Computed values

According to HSE06, a (010) slab of Mg3S2Se in Immm (7.9 Å film) has a CBM depth below vacuum of 2.6 eV.